{"compound": "Cs2AuH5", "space_group": "I4mm, no. 107", "system": "(100) surface, thickness t = 12.4 Å", "method": "r2SCAN", "surface energy γ [J m-2]": 0.16}